PtAu<sub>2</sub>O<sub>5</sub> [P2<sub>1</sub>/m]
functional: r2SCAN
net spin moment: 0.00 μB/atom